DFT results

## ordered Cd₀.₇₅Zn₀.₂₅O [R3̄m, #166]
DFT (r2SCAN) results
incompressibility: 157 GPa